scalar-relativistic PBE0 run on isolated Ga⁰–Lu⁰ atom pair, lowest electronic state found, relative to the separated-atom limit (remark: not checked against measurements) finished: pair potential V(r) at r = 1.4 Å = 29.24 eV, pair potential V(r) at r = 1.5 Å = 19.59 eV, pair potential V(r) at r = 1.6 Å = 13.10 eV, pair potential V(r) at r = 1.8 Å = 5.708 eV, pair potential V(r) at r = 2 Å = 1.833 eV, pair potential V(r) at r = 2.2 Å = -0.259 eV
PBEsol ΔSCF on r2SCAN+rVV10 geometries run on bare RuAl(110), surface Ru atom (bonded to 6 Al and 4 Ru, and to Cl of the adsorbate; 0.1 Å above the adsorbate-free surface's top heavy atom; one of 2 alike) beside intact adsorbed SiH2Cl2, coverage 1.00 per nm² (remark: its lab check passed, but had no case like this; its calibration, in a metal, may not carry over; at best metastable, as a reacted form is lower) finished: Ru 3d5/2 core-level binding energy relative to E_F (calibrated against one experimental peak) = 278.70 eV